{"formula": "the gas-phase reaction Sc(vinyl)3 → ScH(vinyl)2 + C2H2", "xc": "PBE0-D3(BJ)", "remark": "not checked against measurements; the saddle lies below the separated products", "activation enthalpy at 298 K (one step) [kJ/mol]": 156.6, "activation entropy at 298 K and 1 bar (one step) [J/(mol K)]": -5}
{"formula": "gas-phase reaction SbI3 + NH3 → SbI2(NH2) + HI", "xc": "ωB97M-V", "remark": "not checked against measurements; the saddle lies below the separated products; the barrier from the reactants' complex may be much higher", "activation enthalpy at 298 K (one step, from separated reactants) [kJ/mol]": 71.1, "Gibbs energy of activation at 298 K and 1 bar (one step, from separated reactants) [kJ/mol]": 112, "Gibbs energy of activation at 500 K and 1 bar (one step, from separated reactants) [kJ/mol]": 141, "Gibbs energy of activation at 700 K and 1 bar (one step, from separated reactants) [kJ/mol]": 169, "activation entropy at 298 K and 1 bar (one step, from separated reactants) [J/(mol K)]": -137}
{"formula": "gas-phase oxidative addition CoCp(CO) + CH4 → CoH(CH3)Cp(CO)", "xc": "r²SCAN-D4//ωB97X-D3(BJ)", "remark": "the same calculation in ωB97M-V missed its lab check on activation energies", "activation enthalpy at 298 K (from separated reactants, singlet path) [kJ/mol]": 35.5}
{"formula": "the gas-phase reaction CH3CH2OH + Si(OH)(OSiH3)3 → H2O + Si(OSiH3)3(OCH2CH3)", "case": "second reactant: a molecular model of a lone silanol; surface modeled: silica", "xc": "ωB97M-V//ωB97X-D3(BJ)", "remark": "not checked against measurements", "activation enthalpy at 298 K (from separated reactants, singlet path) [kJ/mol]": 67.3}